{"compound": "MgHg2Se3", "space_group": "Imm2", "system": "temperature: 300, doping: 20", "method": "DFT (r2SCAN)", "n-type power factor anisotropy at room temperature (best-axis peak over worst-axis value at the same doping)": 1.2, "p-type Fermi surface complexity factor N_v*K* at 10²⁰ cm⁻³ and 300 K": 1.8, "p-type power factor anisotropy at room temperature (best-axis peak over worst-axis value at the same doping)": 2.0}